First-principles data

[HSE06 on r2SCAN geometries] amorphous In-Ga-Zn oxide (In:Ga:Zn = 10:1:1), In atom (bonded to 5 O; to 6 O without the defect; 2.59 Å from the defect) at interstitial H (charge +1; as a hydroxyl; nearest metals In at 2.6 Å, In at 2.6 Å, In at 3.0 Å, In at 3.1 Å and In at 3.2 Å) (remark: such values missed their lab check, which had only other elements; a learned potential made the glass; includes a lasting rearrangement of the glass): C_Q(¹¹⁵In) = -272 MHz
[HSE06 on r2SCAN geometries] amorphous In-Ga-Zn oxide (In:Ga:Zn = 2:2:1), In atom (bonded to 5 O at 2.06 to 2.20 Å) (the lower in coupling of 2 such), defect-free, quenched sample 5 (remark: such values missed their lab check, which had only other elements; a learned potential made the glass): C_Q(¹¹⁵In) = -198 MHz
[HSE06 on r2SCAN geometries] amorphous InGaZnO4 of low density (5.53 g/cm³), In atom (bonded to 6 O; 3.90 Å from the defect) at an O vacancy (charge +2; the missing O was bonded to 2 Ga and 3 Zn; nearest metals Zn at 2.1 Å, Ga at 2.2 Å, Zn at 2.4 Å, Zn at 2.4 Å and Ga at 2.8 Å) (remark: such values missed their lab check, which had only other elements; a learned potential made the glass; includes a lasting rearrangement of the glass): C_Q(¹¹⁵In) = -170 MHz
[LAK on r2SCAN geometries] amorphous oxide with a metal composition of In:Ga:Zn = 3:1:2, In atom (bonded to 5 O and 1 H; to 6 O without the defect; 2.14 Å from the defect) at an O vacancy holding one H (charge +1; as H on metal; the missing O was bonded to 4 In; nearest metals In at 2.1 Å, In at 2.3 Å, In at 2.3 Å, In at 2.5 Å and Ga at 3.5 Å) (remark: such values missed their lab check, which had only other elements; a learned potential made the glass): C_Q(¹¹⁵In) = -96 MHz
[LAK on r2SCAN geometries] amorphous oxide with a metal composition of In:Ga:Zn = 2:1:1, In atom (with a share of the trapped electrons; neighbours O at 2.21, 2.23, 2.28 and 2.49 Å; nearest metal Zn at 2.86 Å; 4.08 Å from the defect) at interstitial H (charge -1; as a hydroxyl; nearest metals Ga at 2.3 Å, Ga at 2.4 Å, Zn at 2.6 Å, Zn at 2.6 Å and Zn at 2.6 Å) (remark: such values missed their lab check, which had only other elements; a learned potential made the glass; it may ionize in a larger cell; metals trap two of the electrons, and in HSE06 such forms are almost never as stable as charge +1; the sign means little, as η is near 1): C_Q(¹¹⁵In) = -179 MHz, EFG asymmetry parameter η = 0.80
[r2SCAN with semicore states] glassy In2O3, In atom (bonded to 5 O at 2.06 to 2.20 Å), defect-free, quenched sample 4 (remark: such values missed their lab check, which had only other elements; a learned potential made the glass): C_Q(¹¹⁵In) = -68 MHz
[HSE06 on r2SCAN geometries] amorphous oxide with a metal composition of In:Ga:Zn = 5:1:6, In atom (bonded to 5 O; 2.57 Å from the defect) at an O vacancy holding two H (charge +2; as one H on metal and a hydroxyl; the missing O was bonded to 3 In; nearest metals In at 2.0 Å, In at 2.3 Å, In at 2.6 Å, In at 2.9 Å and In at 3.3 Å) (remark: such values missed their lab check, which had only other elements; a learned potential made the glass): C_Q(¹¹⁵In) = -208 MHz
[r2SCAN] amorphous In-Zn oxide (In:Zn = 2:1), In atom (bonded to 6 O at 2.09 to 2.51 Å), defect-free, quenched sample 1 (remark: such values missed their lab check, which had only other elements; a learned potential made the glass): C_Q(¹¹⁵In) = 248 MHz, EFG asymmetry parameter η = 0.83